crystal & space group & case & method & remark & result \\
\hline
tetragonal MoO$_6$Re & P4/mmm, tetragonal & (001)-plane biaxial strain: +1.6% & DFT (PBEsol) & doubtful & energy difference ΔE with respect to the unstrained lattice 12.95 meV per atom \\
hexagonal MoSe$_2$Te$_2$W & P$\bar{6}$m2, hexagonal & (0001)-plane biaxial strain: +2.4% & rev-vdW-DF2 & doubtful & energy difference ΔE with respect to the unstrained lattice 14.07 meV per atom \\
TaVH & Cm & +1.5% biaxial strain in the (001) plane, other dimensions held & MACE-MPA-0 (machine-learned potential) & - & energy difference ΔE with respect to the unstrained lattice 7.058 meV per atom; average in-plane stress (σ$_{xx}$ + σ$_{yy}$)/2 (tensile > 0) 6.324 GPa \\
zinc-blende AlP & F$\bar{4}$3m, cubic & +3.38% [110]/[001] shear strain & GFN1-xTB (tight binding) & - & energy difference ΔE with respect to the unstrained lattice 3.757 meV per atom; shear stress 1.666 GPa \\
PtSnTe$_4$ & - & 2D form, in-plane ε$_{xx}$ = ε$_{yy}$ = +3.6% & DFT (PBEsol) & - & energy difference ΔE with respect to the unstrained lattice 23.40 meV per atom; mean in-plane 2D stress (positive = tensile) 2.145 N/m \\
rhombohedral C$_5$HfNb$_4$ & R$\bar{3}$m, rhombohedral & (0001)-plane biaxial strain: +1.2% & r2SCAN+rVV10 & - & energy difference ΔE with respect to the unstrained lattice 5.962 meV per atom; average in-plane stress (σ$_{xx}$ + σ$_{yy}$)/2 (tensile > 0) 7.162 GPa \\
monoclinic CdCrMnO$_4$ & C2/c, monoclinic & +5.4% [100]/[010] shear strain & PET-OMat-S (machine-learned potential) & - & energy difference ΔE with respect to the unstrained lattice 8.686 meV per atom; shear stress 4.245 GPa \\
3C-CSi & F$\bar{4}$3m, cubic & +2.4% axial strain along [001] at fixed cross-section & Tersoff (force field) & - & energy difference ΔE with respect to the unstrained lattice 7.678 meV per atom; uniaxial tensile stress (negative in compression) 10.31 GPa \\
trigonal Al$_2$As$_2$GaP & P3m1, trigonal & (0001)-plane biaxial strain: +0.75% & CHGNet 0.3.0+D3(BJ) (machine-learned potential) & - & energy difference ΔE with respect to the unstrained lattice 0.727 meV per atom; average in-plane stress (σ$_{xx}$ + σ$_{yy}$)/2 (tensile > 0) 0.427 GPa \\
In2AsSb & P3m1 & -3% uniaxial strain along [0001] & DFT (PBE) & - & energy difference ΔE with respect to the unstrained lattice 7.810 meV per atom; uniaxial tensile stress (negative in compression) -2.355 GPa \\
trigonal Cu$_2$O$_4$SnZn & P$\bar{3}$m1, trigonal & -1.5% biaxial strain in (0001), no Poisson relaxation & rigid-ion Morse (force field) & - & energy difference ΔE with respect to the unstrained lattice 4.543 meV per atom; average in-plane stress (σ$_{xx}$ + σ$_{yy}$)/2 (tensile > 0) -3.808 GPa \\
cubic S & Pm$\bar{3}$m, cubic & +1.5% axial strain along [111] at fixed cross-section & PET-OMat-S (machine-learned potential) & - & energy difference ΔE with respect to the unstrained lattice 1.444 meV per atom; uniaxial tensile stress (negative in compression) 1.769 GPa \\
orthorhombic AgLiNbZr & Pmm2, orthorhombic & (100)-plane biaxial strain: -1% & DFT (PBE) & doubtful & energy difference ΔE with respect to the unstrained lattice 1.717 meV per atom \\
hexagonal CdS & - & +2.4% biaxial strain in (0001), no Poisson relaxation & DFT-LDA & - & energy difference ΔE with respect to the unstrained lattice 12.13 meV per atom; average in-plane stress (σ$_{xx}$ + σ$_{yy}$)/2 (tensile > 0) 3.335 GPa \\
orthorhombic O$_3$PbSn & Amm2, orthorhombic & (010)-plane biaxial strain: +0.75% & DFT (PBE) & - & energy difference ΔE with respect to the unstrained lattice 0.988 meV per atom; average in-plane stress (σ$_{xx}$ + σ$_{yy}$)/2 (tensile > 0) 1.638 GPa \\
rhombohedral Ge$_3$Si$_5$Sn$_2$ & R3m, rhombohedral & +1.5% biaxial strain in (0001), no Poisson relaxation & GFN1-xTB (tight binding) & - & energy difference ΔE with respect to the unstrained lattice 4.793 meV per atom; average in-plane stress (σ$_{xx}$ + σ$_{yy}$)/2 (tensile > 0) 2.029 GPa \\
Cd2Zn6S5Se3 & P3m1 & +1% biaxial strain in the (11-20) plane & MACE-MPA-0 (machine-learned potential) & - & energy difference ΔE with respect to the unstrained lattice 1.471 meV per atom; average in-plane stress (σ$_{xx}$ + σ$_{yy}$)/2 (tensile > 0) 1.026 GPa \\
orthorhombic CGe$_4$Si$_5$ & Imm2, orthorhombic & (001)-plane biaxial strain: +1.5% & r2SCAN+rVV10 & - & energy difference ΔE with respect to the unstrained lattice 4.716 meV per atom; average in-plane stress (σ$_{xx}$ + σ$_{yy}$)/2 (tensile > 0) 2.668 GPa \\
MgSc2V2Cd & Cmmm & +2.4% biaxial strain in the (001) plane & MACE-MPA-0 (machine-learned potential) & - & energy difference ΔE with respect to the unstrained lattice 5.128 meV per atom; average in-plane stress (σ$_{xx}$ + σ$_{yy}$)/2 (tensile > 0) 1.620 GPa \\
monoclinic Mg$_3$O$_4$Zn & C2/m, monoclinic & (001)-plane biaxial strain: -1.2% & rigid-ion Morse (force field) & - & energy difference ΔE with respect to the unstrained lattice 3.021 meV per atom; average in-plane stress (σ$_{xx}$ + σ$_{yy}$)/2 (tensile > 0) -4.386 GPa \\
trigonal Hg$_2$S$_7$SeZn$_6$ & P3m1, trigonal & +2% biaxial strain in (11$\bar{2}$0), no Poisson relaxation & Stillinger-Weber (force field) & - & energy difference ΔE with respect to the unstrained lattice 9.178 meV per atom; average in-plane stress (σ$_{xx}$ + σ$_{yy}$)/2 (tensile > 0) 3.214 GPa \\
K2TaNbO6 & R3m & +1.5% biaxial strain in the (0001) plane & PET-OMat-S (machine-learned potential) & - & energy difference ΔE with respect to the unstrained lattice 4.828 meV per atom; average in-plane stress (σ$_{xx}$ + σ$_{yy}$)/2 (tensile > 0) 3.716 GPa \\
monoclinic IrSi$_4$Ti$_3$ & Pm, monoclinic & (001)-plane biaxial strain: +1.6% & PET-OMat-S (machine-learned potential) & - & energy difference ΔE with respect to the unstrained lattice 5.118 meV per atom; average in-plane stress (σ$_{xx}$ + σ$_{yy}$)/2 (tensile > 0) 3.516 GPa \\
trigonal As$_2$Mn$_2$Sr & P$\bar{3}$m1, trigonal & (0001)-plane biaxial strain: +1.6% & SevenNet-l3i5 (machine-learned potential) & - & energy difference ΔE with respect to the unstrained lattice 3.309 meV per atom; average in-plane stress (σ$_{xx}$ + σ$_{yy}$)/2 (tensile > 0) 1.480 GPa \\
rhombohedral N$_2$TiZr & R$\bar{3}$m, rhombohedral & -3.6% biaxial strain in (0001), no Poisson relaxation & SevenNet-0 (machine-learned potential) & - & energy difference ΔE with respect to the unstrained lattice 53.27 meV per atom; average in-plane stress (σ$_{xx}$ + σ$_{yy}$)/2 (tensile > 0) -23.33 GPa \\
rhombohedral Al$_2$LaO$_6$Y & R32, rhombohedral & -2.4% biaxial strain in (0001), no Poisson relaxation & MACE-MPA-0 (machine-learned potential) & - & energy difference ΔE with respect to the unstrained lattice 20.03 meV per atom; average in-plane stress (σ$_{xx}$ + σ$_{yy}$)/2 (tensile > 0) -12.97 GPa \\
rhombohedral In$_3$O$_6$Sc & R3, rhombohedral & ε_[11$\bar{2}$0] = +2%, uniaxial & MACE-MPA-0 (machine-learned potential) & - & energy difference ΔE with respect to the unstrained lattice 2.936 meV per atom; uniaxial tensile stress (negative in compression) 3.712 GPa \\
monoclinic Hf$_3$NbS$_8$ & P2/m, monoclinic & ε_[010] = +3%, uniaxial & PBE+D3(BJ) & - & energy difference ΔE with respect to the unstrained lattice 7.706 meV per atom; uniaxial tensile stress (negative in compression) 3.941 GPa \\
SSe$_3$Ti$_2$ & - & 2D form, in-plane ε$_{xx}$ = ε$_{yy}$ = +4.5% & DFT (r2SCAN) & - & energy difference ΔE with respect to the unstrained lattice 43.28 meV per atom; mean in-plane 2D stress (positive = tensile) 4.335 N/m \\
monoclinic Li$_5$O$_5$Sb & C2/m, monoclinic & ε_[001] = -3%, uniaxial & DFT (PBEsol) & - & energy difference ΔE with respect to the unstrained lattice 6.089 meV per atom; uniaxial tensile stress (negative in compression) -6.436 GPa \\
tetragonal NRuW & P4/nmm, tetragonal & ε_[100] = +2.4%, uniaxial & DFT (PBEsol) & doubtful & energy difference ΔE with respect to the unstrained lattice 9.866 meV per atom \\
cubic InNTi$_3$ & Pm$\bar{3}$m, cubic & ε_[110] = +2.25%, uniaxial & DFT (r2SCAN) & - & energy difference ΔE with respect to the unstrained lattice -1.382 meV per atom; uniaxial tensile stress (negative in compression) 0.615 GPa \\